First-principles data

Within r2SCAN meta-GGA, a (10-11) slab of Mg2Cu3Si-type Co3GeMn2 is found to have a WF of 4.0 eV.